Crystal	Symmetry	Functional	Result
ZnCo₈Y₃	R3m	r2SCAN	first-neighbor distance r(Co–Co) 2.43 angstrom; distance between the nearest yttrium and cobalt atoms 2.78 angstrom; distance between the nearest cobalt and zinc atoms 2.79 angstrom
CoCmO₃	R3̄c	r2SCAN+U	average volume per atom 11 Å³ per atom